When amorphous indium gallium tin oxide (In:Ga:Sn = 4:1:1 in atomic ratio) with interstitial hydrogen (n = 14 electron-trap sites, EF = E_CBM) is calculated with HSE06 (relaxed in HSE06) (remark: a learned potential made the glass; not checked against measurements), the fraction of sites with stable charge state +1 is 100 %.

We ran DD-PBE0 on an H-occupied O vacancy in amorphous Sn-Zn oxide with Sn:Zn = 1:1 (n = 12 electron-trap sites, EF = E_CBM) (remark: a learned potential made the glass; not checked against measurements) and found that its fraction of sites with stable charge state +1 is 75 % and its fraction of sites with stable charge state -1 is 25 %.